First-principles data

1. tetragonal Hg2Ti2O9P2 (No. 87): r²SCAN+rVV10 net magnetic moment μ 0.00 μ_B/atom
2. Na2CaTiS4 (C2): r²SCAN+rVV10 mean atomic volume 20.3 Å³/atom
3. orthorhombic TiP2S6 (No. 43): a learned potential, quasi-harmonic to first order, on a structure that the potential relaxed and DFT didn't MLIP-predicted c-axis CTE at 300 K 4.9 ×10⁻⁶ K⁻¹
4. CsCl-type TlBr: DD-RSH-CAM with spin-orbit coupling theoretical band-gap energy 2.23 eV; vs lab value: band gap = 2.68 eV (CsCl type)
5. K2Na3LiSb2 (P-4m2), gap: HSE06, wavelength: 589, thickness: 500: r²SCAN with independent particles and HSE06's gap, at 589 nm refractive index at 589 nm 3.29, double refraction for 589 nm light 0.006
6. trigonal Cs3RbTe2O6 (No. 150): the Bethe-Salpeter equation (on r²SCAN's bands) total oscillator strength f_tot of the first bright exciton 0.48 per nm³, E(S1) − E(T1) 729.4 meV, BSE-calculated electron–hole binding energy of the lowest-lying spin-singlet exciton 1.716 eV, energy of the first bright exciton relative to the lowest singlet exciton 0.000 meV
7. CsCd2Sb2 (I4/mmm): r²SCAN+rVV10 mean atomic volume 33.8 Å³/atom
8. monoclinic CsWO4H (No. 14): r2SCAN mean atomic volume 18.6 Å³/atom